Computed values

Crystal  Symmetry  Method  Remark  Result
ordered Mg0.5Hg0.5S0.5Se0.25Te0.25  Cm  HSE06  -  atomic volume 27.5 Å3/atom
CaCuP  P63/mmc  r2SCAN  without LO-TO splitting  highest optical phonon frequency at Γ 300 cm⁻¹